DFT results

## Ag2CdSnSe2S2 (C2)
r²SCAN results
clamped-ion permittivity ε∞ computed with the r2SCAN functional: 7.97

## Na3AgS2 (Ibam)
r²SCAN results
clamped-ion permittivity ε∞ computed with the r2SCAN functional: 3.80

## Ag₃AuTe₂ (I4₁32)
r²SCAN results
clamped-ion permittivity ε∞ computed with the r2SCAN functional: 16.81

## Sr2MgGe2O7 (P-421m)
r²SCAN results
clamped-ion permittivity ε∞ computed with the r2SCAN functional: 2.91

## MgH2 (Pbca)
r²SCAN results
clamped-ion permittivity ε∞ computed with the r2SCAN functional: 4.20

## K4Zr5O12 (P-3m1)
r²SCAN results
clamped-ion permittivity ε∞ computed with the r2SCAN functional: 3.82

## orthorhombic lanthanum indate
r²SCAN results
clamped-ion permittivity ε∞ computed with the r2SCAN functional: 4.48

## Cs₂PtC₂ (P3̄m1)
r²SCAN results
clamped-ion permittivity ε∞ computed with the r2SCAN functional: 6.25

## Cs₃In₂Cl₉ (R3̄c)
r²SCAN results
clamped-ion permittivity ε∞ computed with the r2SCAN functional: 2.69

## Ag₂TeO₄ (silver tellurate) (C2/c)
r²SCAN results
clamped-ion permittivity ε∞ computed with the r2SCAN functional: 5.44

## ZnGaAsS (R3m)
r²SCAN results
clamped-ion permittivity ε∞ computed with the r2SCAN functional: 7.96

## BaSbO2Cl (Cmcm)
r²SCAN results
clamped-ion permittivity ε∞ computed with the r2SCAN functional: 3.83

## Pb₂ZrS₄ (Pbam)
r²SCAN results
clamped-ion permittivity ε∞ computed with the r2SCAN functional: 9.75

## wurtzite zinc telluride
r²SCAN results
clamped-ion permittivity ε∞ computed with the r2SCAN functional: 7.64
expt.: ZnTe (cubic, F-43m): electronic permittivity 7.3 (300 K)

## Sr₂SeBr₂ (P3̄m1)
r²SCAN results
clamped-ion permittivity ε∞ computed with the r2SCAN functional: 3.49

## InTa3O9 (C2/c)
r²SCAN results
clamped-ion permittivity ε∞ computed with the r2SCAN functional: 2.91

## RbTaWO₆ (Imma)
r²SCAN results
clamped-ion permittivity ε∞ computed with the r2SCAN functional: 4.68

## tetragonal strontium molybdate
r²SCAN results
clamped-ion permittivity ε∞ computed with the r2SCAN functional: 3.46

## Li₄As₂O₇ (lithium pyroarsenate) (P1̄)
r²SCAN results
clamped-ion permittivity ε∞ computed with the r2SCAN functional: 2.62

## AgAsO₃ (R3̄)
r²SCAN results
clamped-ion permittivity ε∞ computed with the r2SCAN functional: 4.42

## CdZn₂O₃ (Cmc2₁)
r²SCAN results
clamped-ion permittivity ε∞ computed with the r2SCAN functional: 5.21

## MgSb4O8 (P1)
r²SCAN results
clamped-ion permittivity ε∞ computed with the r2SCAN functional: 4.18

## CaGa₂S₄ (calcium thiogallate) (Cccm)
r²SCAN results
clamped-ion permittivity ε∞ computed with the r2SCAN functional: 5.17

## CuNbO₃ (C2/m)
r²SCAN results
clamped-ion permittivity ε∞ computed with the r2SCAN functional: 5.78